First-principles data

* Pd5Mn (Cmmm): GGA-PBEsol compression modulus 187 GPa
* W3Ta2Mo7 (Immm): GGA-PBEsol compression modulus 281 GPa
* cubic perovskite BaNbO3 (Pm-3m, cubic): PET-OMAD-S (machine-learned potential) compression modulus 178 GPa
* tetragonal Co3Ru3TaTi (P4mm, tetragonal): GGA-PBEsol compression modulus 271 GPa